SnBiSbTe4 (space group R3m), two-dimensional structure, 2L | LAK (remark: doubtful) | electron affinity 4.11 eV
CrFeO3 (space group R32), neutral iron vacancy, 40-atom simulation cell, with respect to the elemental phases | PBEsol | defect formation energy 2.11 eV
TlSbPBr (space group R3m) | PBEsol | density of states within about 0.2 eV of the Fermi level 0.131 states/eV per atom | shear modulus (Hill average) 16.23 GPa | Young's modulus (Hill average) 42.33 GPa | elastic constant C11 63.40 GPa | elastic constant C12 20.02 GPa | elastic constant C13 28.37 GPa
Mg3ZnO4 (space group P3m1), (11-20) surface, 4.9 Å film | PBE | mean distance to the nearest neighbour 1.920 Å | distance between the film's outermost nuclei 3.303 Å | shortest distance between two atoms 1.882 Å
FeTi2S2Se2(001) slab (space group C2/m), slab thickness = 10.5 Å | PBE (remark: doubtful) | density of states within about 0.2 eV of the Fermi level 0.519 states/eV per atom
PtNiSi2, (110) film, about 9 Å thick | PBE | work function 4.75 eV
ordered Si0.5Ge2.5N4 (space group Cc) | PBEsol | lattice constant a 8.162 Å | lattice constant b 14.06 Å | lattice constant c 5.899 Å
BaSrNb2O6 (space group P4/mmm) | LDA | density of states within about 0.4 eV of the Fermi level 0.245 states/eV per atom
B2 RhAl (space group Pm-3m), (110) surface, 8.5 Å film | PET-MAD-S 1.6 (machine-learned potential) | surface energy 2.08 J/m²
GeHfN2O (space group Cm) | PBE | mean electron mass 0.51 electron masses
WC-type NbN (space group P-6m2), (11-20) surface, 10.4 Å film | PBE | density of states within about 0.2 eV of the Fermi level 0.466 states/eV per atom
W4Ag (space group Fmmm) | EAM (force field) | lowest optical phonon at the zone centre (negative if imaginary) 52.67 cm⁻¹
TiS (space group P-6m2), (11-20) surface, 11.3 Å film | PBE (remark: doubtful: it includes the strain energy of another functional's geometry) | surface energy 1.71 J/m²
ordered NiSi0.5Ge0.5(010) slab (space group Pmc2_1), slab thickness = 17.0 Å | PBEsol | calculated band gap 0.00 eV
InGa3Al2P6 (space group P3m1) | PBE | energy of formation -0.43 eV per atom
Hg2Al3InSe8 (space group C2) | PBEsol | density 5.615 g/cm³ | mean distance to the nearest neighbour 2.458 Å | lattice constant a 8.109 Å | lattice constant b 11.04 Å | lattice constant c 8.113 Å | β of the conventional cell 90.00 °
ordered PdGe0.5Si0.5 (space group P4mm), gallium dopant on a germanium site, 1 out of 8 | PBE | density of states within about 0.4 eV of the Fermi level 0.214 states/eV per atom
Cu2ClI (space group Pmc21), (010) surface, 14.0 Å film | PBE | calculated band gap 1.00 eV
ordered Mg0.5Zn0.5O (space group I4_1/amd) | SevenNet-0+D3(BJ) (machine-learned potential) | volume 9.6 Å³ per atom
Re3Te2Se2Br (space group P-1) | PBE+D3(BJ) | lattice constant a 6.674 Å | lattice constant b 6.835 Å | lattice constant c 9.356 Å | density 8.791 g/cm³ | mean distance to the nearest neighbour 2.572 Å | mean spacing of the layers 8.751 Å
Fe2Mn(001) slab (space group I4/mmm), slab thickness = 10.6 Å | r2SCAN (remark: doubtful: it includes the strain energy of another functional's geometry) | surface energy 1.94 J/m²
ordered Al0.75Ga0.25H3 (space group R-3m) | PET-OMat-S (machine-learned potential) | shear modulus (Hill average) 30.34 GPa | Young's modulus (Hill average) 68.73 GPa | highest zone-centre vibration of the computed cell 1882 cm⁻¹ | energy of mixing from AlH3 and GaH3 in the Fd-3m structure 10.84 meV/atom
Nb2WVO8(010) slab (space group Cmm2), slab thickness = 10.2 Å | PBEsol (remark: not the ground state) | net moment 0.16 μB per atom
InGa2As3 (space group P3m1) | optB88-vdW | calculated band gap 0.00 eV
alpha-quartz germania(10-11) slab, slab thickness = 10.5 Å | PBE | surface energy 1.23 J/m²
beta-silicon nitride(0001) slab (space group P6_3/m), slab thickness = 7.3 Å | PBE | surface energy 2.72 J/m² [expt.: Si3N4 (phase not stated): mean surface energy = 1.8 J/m² (clean powder)]
γ-TiCu(001) slab (space group P4/nmm), slab thickness = 5.8 Å | LDA | work function 3.55 eV
ordered Sc0.8Al0.2N (space group C2/m) | PBE | lowest optical phonon at the zone centre (negative if imaginary) 191.0 cm⁻¹
C3Si (space group P-4m2), neutral carbon vacancy (next to 2 C and 2 Si), (001) biaxial strain ε = +1%, 32-atom cell, Si-rich limit | PBE+D3 (remark: doubtful: it includes the strain energy of another functional's geometry) | defect formation energy 1.90 eV
manganese bismuth(10-10) slab (space group P6_3/mmc), slab thickness = 14.6 Å | PBEsol | surface energy 0.84 J/m²
HgP4(010) slab (space group P2_1/c), slab thickness = 15.6 Å | r2SCAN | electron affinity 4.43 eV
YCuCoP2(100) slab (space group I-4m2), slab thickness = 7.7 Å | PBE | work function 3.82 eV